When strontium metaborate (SrB2O4) (space group Cccm, orthorhombic) is calculated with PBEsol+D3(BJ) (remark: doubtful: it includes the strain energy of another functional's geometry), the formation energy is -2.78 eV/atom.
We ran r2SCAN+SOC on InNbSc (space group I4mm, tetragonal) and found that its formation energy is -0.10 eV/atom.